Computed values

formula; system; functional; remark; ΔE_bulk of the parent phase relative to the m-phase (P21/c) [meV per cation]
a free-standing (100) film of 8 cation layers cut from tetragonal (P42/nmc) HfO2; indexed on a 3.6 × 3.6 × 5.2 Å cell, 2×1 cell, bare; one-shot HSE06 on r2SCAN+rVV10 orbitals and geometries; not checked against measurements; 155.5